When Ga2AlP2As (P3m1) is calculated with GGA-PBEsol, the lattice parameter a is 3.902 Å, the cell parameter along the c axis is 9.566 Å, the ρ_calc is 3.993 g/cm³, the average nearest-neighbor distance is 2.373 Å and the smallest interatomic separation is 2.356 Å.
When MgZnO2 (Pmc21, #26) is calculated with GGA-PBE, the ρ_calc is 4.116 g/cm³, the average nearest-neighbor distance is 1.988 Å, the lattice parameter a is 3.305 Å, the b is 5.677 Å, the cell parameter along the c axis is 5.233 Å and the average distance d_avg from Mg to the 4 nearest atoms is 1.987 Å.
We ran r2SCAN meta-GGA on ilmenite-type MgGeO3 (R-3) and found that its ρ_calc is 4.967 g/cm³, its average nearest-neighbor distance is 1.897 Å, its lattice parameter a is 4.945 Å, its cell parameter along the c axis is 13.73 Å and its average distance d_avg from Ge to the 6 nearest atoms is 1.909 Å. Experimentally, it has a density of 4.97 g/cm³ (ilmenite) and a = 4.933, c = 13.734 Å (ilmenite type, high-pressure phase).
We ran RPBE on a (11-20)-oriented surface of CsLuS2 (R-3m, #166) (t_film = 8.1 Å) and found that its conduction band minimum below the vacuum level is 1.58 eV.
When the (11-20) surface of HfWN2 (P-6m2) (5.9 Å film) is calculated with GGA-PBE, the average nearest-neighbor distance is 2.097 Å, the geometric slab thickness excluding atomic radii is 4.542 Å and the smallest interatomic separation is 2.008 Å.
We ran DFT-LDA on ZrS2 (Pca21) and found that its hole conductivity effective mass (directional harmonic mean) is 0.362 m_0.
We ran vdW-DF-cx on a (100)-oriented surface of MgPbO2 (P4/nmm, #129) (t_film = 6.4 Å) and found that its calculated minimum vertical band gap is 2.194 eV.
When a neutral O vacancy (next to 1 Cd, 1 Fe and 4 Mg) in Mg6CdFeO8 (P4/mmm) (32-atom cell, from the pure elements) is calculated with GGA-PBE, the ΔE_f is 4.48 eV.
When the (100) surface of Al2SeS (Pmn21) (11.2 Å film) is calculated with DFT-LDA, the ionization potential is 5.45 eV.
We ran AM05 on a lead atom occupying an aluminum lattice site (next to 1 As and 3 P) in Al4P3As (Amm2, #38) (1 of 16 replaced) (remark: doubtful: it includes the strain energy of another functional's geometry) and found that its substitutional energy is 2.25 eV.
When Ge2CO2 (I-4m2) is calculated with PBE+D3(BJ), the elastic tensor component C33 is 41.38 GPa, the elastic tensor component C44 is 33.00 GPa and the Poisson's ratio (Voigt–Reuss–Hill average) is 0.193.
We ran DFT-LDA on a (11-20)-oriented surface of trilithium antimonide (P63/mmc, #194) (t_film = 6.8 Å) and found that its specific surface energy is 0.70 J m⁻².
When a neutral S-on-Se antisite in PdSeS (P21/c) (24-atom cell, from the pure elements) is calculated with rev-vdW-DF2, the ΔE_f is -0.23 eV.
We ran r2SCAN meta-GGA on a neutral oxygen monovacancy (next to 2 Zr) in Ba2ZrTiO6 (Cm, #8) (30 atoms per supercell, pure elements as reference) (remark: doubtful: it includes the strain energy of another functional's geometry) and found that its ΔE_f is 7.09 eV.
When a (111)-oriented surface of bcc elemental thallium (t_film = 5.7 Å) is calculated with GGA-PBE, the average nearest-neighbor distance is 3.352 Å, the geometric slab thickness excluding atomic radii is 4.060 Å and the smallest interatomic separation is 3.307 Å.
We ran r2SCAN meta-GGA on a magnesium atom occupying an aluminum lattice site in A15 triniobium aluminide (25% Mg substitution) and found that its electronic density of states near the Fermi level (within about 0.4 eV) is 1.204 states/eV per atom.
When a (110)-oriented surface of VMnN (I41md, #109) (t_film = 7.0 Å) is calculated with GGA-PBE, the electronic density of states near the Fermi level (within about 0.2 eV) is 0.880 states/eV per atom and the spin polarization around the Fermi energy is -12.66 %.
When Lu2InSbO6 (R3, #146) is calculated with MACE-MPA-0+D3(BJ) (machine-learned potential), the bulk modulus K is 119 GPa.
We ran vdW-DF-cx on a (001)-oriented surface of FeNi4 (Immm, #71) (t_film = 6.1 Å) and found that its total magnetic moment per atom is 1.02 μB per atom.
We ran PBE+D3(BJ) on an atomically thin sheet of Hf3S4Se2 (C2/m, #12) (N = 2 layers) and found that its cleavage energy is 0.41 J m⁻².
We ran PBE+D3(BJ) on an atomically thin sheet of InGa5Se6 (remark: doubtful: it includes the strain energy of another functional's geometry) and found that its alloy formation energy referenced to the corresponding InSe and GaSe sheets is 6.404 meV atom⁻¹.
We ran HSE06@PBE on HfSn2Se6 (C2/m, #12) and found that its calculated band gap is 0.68 eV.
We ran GGA-PBEsol on a (001)-oriented surface of rutile iridium(IV) oxide (t_film = 4.7 Å) and found that its vacuum work function is 4.81 eV.
When CsSbO2 (C2/c) is calculated with HSE06@PBE, the calculated minimum vertical band gap is 3.448 eV.